{"compound": "AuLi3O", "space_group": "Pm-3m, No. 221", "method": "HSE06 hybrid DFT", "calculated band gap [eV]": 1.03}
{"compound": "In4Mo5Nb7O24", "space_group": "P21/m, No. 11", "method": "r2SCAN meta-GGA", "calculated band gap [eV]": 0.00}
{"compound": "Ti2VBC2", "space_group": "Cmcm", "method": "r2SCAN meta-GGA", "calculated band gap [eV]": 0.00}
{"compound": "GaNaOS", "space_group": "Cmc21, No. 36", "method": "r2SCAN+rVV10", "calculated band gap [eV]": 3.49}